DFT results

* Ir2BaB2 (I4/mmm): DFT (r2SCAN) calculated density 10.16 g/cm^3, E_hull (compound itself excluded from the hull) -46 meV atom⁻¹, cohesive energy per atom 6.34 eV per atom, density of states at the Fermi energy 0.23 per eV per atom
* Re2SrN4 (Cmm2): DFT (r2SCAN) calculated density 9.63 g/cm^3, E_hull (compound itself excluded from the hull) -160 meV atom⁻¹, cohesive energy per atom 5.82 eV per atom
* LiGaTe2 (P-42c): r2SCAN+rVV10 calculated density 4.72 g/cm^3, E_hull (compound itself excluded from the hull) 15 meV atom⁻¹, cohesive energy per atom 3.12 eV per atom
* K3(B2H7)(B12H12) (P1), no spin: DFT (r2SCAN) calculated density 1.24 g/cm^3, cohesive energy per atom 4.07 eV per atom
* LuTlTe2 (P6_3/mmc): r2SCAN+rVV10 calculated density 7.93 g/cm^3, E_hull (compound itself excluded from the hull) 5 meV atom⁻¹ [measured: LuTlTe2 (α-NaFeO2 type, R-3m): density 7.73 g/cm³ (X-ray density)]
* Sb2Se2S (P2_1/m): r2SCAN+rVV10 calculated density 5.02 g/cm^3, cohesive energy per atom 3.07 eV per atom
* KCr3O6 (C2/m): r2SCAN+U calculated density 4.08 g/cm^3, E_hull (compound itself excluded from the hull) 59 meV atom⁻¹, density of states at the Fermi energy 0.28 per eV per atom
* Pb2Rh9Ca5B2 (P-6m2): DFT (r2SCAN) calculated density 8.25 g/cm^3, E_hull (compound itself excluded from the hull) -13 meV atom⁻¹, cohesive energy per atom 4.87 eV per atom, density of states at the Fermi energy 0.47 per eV per atom
* Cd4KAs3 (P4/mmm): r2SCAN+rVV10 calculated density 5.73 g/cm^3, E_hull (compound itself excluded from the hull) 28 meV atom⁻¹, cohesive energy per atom 2.24 eV per atom
* Tm3Pt (Pm-3m): DFT (PBE) calculated density 12.21 g/cm^3, E_hull (compound itself excluded from the hull) 328 meV atom⁻¹, density of states at the Fermi energy 1.33 per eV per atom
* Mg9CuO10 (P-3m1): DFT (PBE) calculated density 3.66 g/cm^3, E_hull (compound itself excluded from the hull) 41 meV atom⁻¹, cohesive energy per atom 4.84 eV per atom, density of states at the Fermi energy 0.16 per eV per atom
* Sr3TiO5 (Immm), no spin: r2SCAN+U+rVV10 calculated density 4.98 g/cm^3
* Th2SrRaO6 (Pmc2_1): DFT (r2SCAN) calculated density 8.08 g/cm^3, E_hull (compound itself excluded from the hull) 53 meV atom⁻¹, cohesive energy per atom 6.80 eV per atom
* SrNa4SI4 (Pmmn): DFT (r2SCAN) calculated density 3.71 g/cm^3, E_hull (compound itself excluded from the hull) 38 meV atom⁻¹, cohesive energy per atom 3.05 eV per atom
* Cr4Zr3Ge4 (I4/mmm): DFT (r2SCAN) calculated density 6.88 g/cm^3, cohesive energy per atom 4.71 eV per atom, density of states at the Fermi energy 0.406 per eV per atom
* half-Heusler SnGaLi: DFT (r2SCAN) calculated density 5.12 g/cm^3, cohesive energy per atom 2.87 eV per atom, density of states at the Fermi energy 0.025 per eV per atom
* SnTiMn2 (Fm-3m): DFT (r2SCAN) calculated density 7.07 g/cm^3, E_hull (compound itself excluded from the hull) -36 meV atom⁻¹, cohesive energy per atom 3.83 eV per atom, density of states at the Fermi energy 0.64 per eV per atom
* V4Fe2O13 (P-1): r2SCAN+U calculated density 2.47 g/cm^3 [measured: V4Fe2O13 (phase not stated): density 3.12 g/cm³ (crystalline phase)]
* PbPt6Gd (Fm-3m): DFT (r2SCAN) calculated density 18.40 g/cm^3, E_hull (compound itself excluded from the hull) 98 meV atom⁻¹, cohesive energy per atom 5.65 eV per atom, density of states at the Fermi energy 0.42 per eV per atom
* Fe3NiLi3O8 (R-3m): r2SCAN+U calculated density 4.37 g/cm^3, E_hull (compound itself excluded from the hull) 40 meV atom⁻¹
* MoAgNaO4 (Imma): DFT (r2SCAN) calculated density 4.98 g/cm^3, E_hull (compound itself excluded from the hull) -1 meV atom⁻¹, cohesive energy per atom 4.77 eV per atom
* Be3Sc2GdSi3 (P-6m2): DFT (r2SCAN) calculated density 4.12 g/cm^3, E_hull (compound itself excluded from the hull) 8 meV atom⁻¹, cohesive energy per atom 4.80 eV per atom, density of states at the Fermi energy 0.38 per eV per atom
* MnP (P-6m2): DFT (r2SCAN) calculated density 4.87 g/cm^3, E_hull (compound itself excluded from the hull) 156 meV atom⁻¹, cohesive energy per atom 3.71 eV per atom, density of states at the Fermi energy 0.28 per eV per atom [measured: MnP (Pnma): density 5.706 g/cm³ (X-ray)]
* LaAgTc2O6 (Pmma): DFT (r2SCAN) calculated density 7.37 g/cm^3, cohesive energy per atom 5.62 eV per atom